DFT results

Within optB88-vdW, AlV$_2$C MAX phase is found to have an electronic density of states near the Fermi level (within about 0.4 eV) of 0.562 states/eV per atom. Ba4TiFeTa2O12 (I4/mmm) was studied in DFT-r2SCAN, where its electronic density of states near the Fermi level (within about 0.4 eV) equals 0.160 states/eV per atom, its spin polarization near the Fermi level equals -84.98 %, its largest atomic spin magnetic moment equals 3.843 μ_B and its enthalpy of mixing ΔH$_{mix}$ from the P4/mmm end members Ba$_2$FeTaO$_6$ and Ba$_2$TiTaO$_6$ equals -34.60 meV/atom. A Pt substitutional on Ru (Pt$_\text{Ru}$) (site 4 of 7) in RhRu$_5$ (Pmm2) (10% Pt-doped) was studied in optB88-vdW, where its electronic density of states near the Fermi level (within about 0.4 eV) equals 1.034 states/eV per atom. MoWN (I$\bar{4}$m2) was studied in DFT-PBEsol, where its electronic density of states near the Fermi level (within about 0.4 eV) equals 0.613 states/eV per atom. Within DFT-r2SCAN, Ti substituting for Ta in Ta2V3Mn (R-3m) (12.5% Ti) is found to have an electronic density of states near the Fermi level (within about 0.4 eV) of 0.526 states/eV per atom. Within DFT-PBE, neutral Pd on the Au site (Pd$_\text{Au}$) in L12 Au$_3$Pd (simulation box of 32 atoms) (remark: doubtful) is found to have an electronic density of states near the Fermi level (within about 0.4 eV) of 0.416 states/eV per atom. Within DFT-PBEsol, C15 HfZn2 (Fd-3m) (remark: doubtful) is found to have an electronic density of states near the Fermi level (within about 0.4 eV) of 0.893 states/eV per atom. A C substitutional on B (C$_\text{B}$) (site 2 of 3) in AlCrB$_3$ (Cm) (1-in-18 replacement) was studied in DFT-PBEsol, where its electronic density of states near the Fermi level (within about 0.4 eV) equals 0.260 states/eV per atom.